Within DFT (PBE), Ga5AlSb6 (P3m1) (at 3 GPa) (remark: doubtful: the gap is so narrow that the bands may be inverted) is found to have a me* of 0.02 m₀.